crystal	theory	calculated Eg^dir [eV]	observed
2H-tungsten diselenide	DFT (LDA)	1.614	smallest direct gap 1.71 eV (2H, 77 K, A exciton transition energy, exciton binding not added)